Computed values

When Na₂SiSe₃ [P1̄, triclinic] is calculated with DFT (r2SCAN), the net spin moment is 0.0 Bohr magnetons per atom.
When MnNi₂P₂ [P4̄m2, tetragonal] is calculated with r2SCAN+rVV10, the atomic volume is 15 Å^3/atom.
We ran r2SCAN+rVV10 on PtIBr [P1̄, triclinic] and found that its density is 7.24 g/cm^3, its energy above the convex hull of competing phases is 69 meV per atom and its cohesive energy of the solid is 3.18 eV/atom.
As measured, PaO (B1, Fm-3m) has a density of 13.4 g/cm³. We ran DFT (r2SCAN) on PaO [Fm3̄m, cubic] (without spin polarization) and found that its density is 13.77 g/cm^3, its cohesive energy of the solid is 7.16 eV/atom and its density of states at the Fermi level is 2.039 per eV per atom.